Crystal, Symmetry, Method, Energy of mixing from BaNiO3 and BaPtO3 in the P63mc structure [meV/atom]
Ba2NiPtO6 (barium nickel platinum oxide), P3m1, PBEsol, 5.464